Computed values

Calculations on Zr3Ir2NiZnAl2 (space group Amm2) with r2SCAN meta-GGA yield a DOS within ~0.2 eV of EF of 0.564 states/eV per atom.

With r²SCAN+D3(BJ), we obtain for a substitutional selenium impurity at the nitrogen site in AgCNS (space group No. 58) (sublattice concentration 1/8) a net spin magnetic moment per cell of 1 μ_B and a highest spin magnetic moment among all atomic sites of 0.373 μ_B.

With DFT (PBEsol), we obtain for the (001) surface of Rb2SrSnTe4 (space group I-42m) (8.0 Å film) an E_vac − E_VBM of 5.4 eV.

Calculations on Cs2RbCrF6 (space group Fm-3m) with PET-OMat-S (machine-learned potential) yield a Poisson's ratio νH in the Hill approximation of 0.306, a longitudinal wave velocity of the polycrystalline aggregate of 3.452 km/s, a speed of sound (shear waves, polycrystal) of 1.826 km/s and a Debye temperature derived from elastic moduli of 222.2 K.

With PBEsol+DMFT, we obtain for LiMnPO4 (space group No. 63) (remark: not the ground state) a long-time d-shell moment in the paramagnet (maximum over sites) of 4.858 μ_B and a maximum instantaneous local moment of a d shell of 4.872 μ_B.

With MACE-MPA-0 (machine-learned potential), we obtain for Cd6Te5Se (space group No. 23) a heat of formation of -0.4 eV per atom.

Calculations on SrHf14Si9 (space group No. 1) (far configuration) with DFT-LDA yield a DOS within ~0.4 eV of EF of 0.554 states/eV per atom.

With HSE06+D3(BJ), we obtain for Br4ICl3 (space group No. 44) a theoretical energy gap of 2.4 eV.

Calculations on Ir2Rh(10-11) (space group No. 164) (11.0 Å thick film) with HISS yield a theoretical energy gap of 0.0 eV.

Calculations on KGeTe3 (space group No. 2) with HSEsol+SOC yield a theoretical energy gap of 1.3 eV.

With DFT (PBEsol), we obtain for Pt2NiZn(100) (space group No. 139) (9.7 Å thick film) a surface formation energy of 2.1 J m-2.

With DFT (PBEsol), we obtain for a substitutional chlorine impurity at the bromine site in EuBrI (space group No. 62) (sublattice concentration 1/8) a net spin magnetic moment per cell of 56 μ_B and a highest spin magnetic moment among all atomic sites of 6.918 μ_B.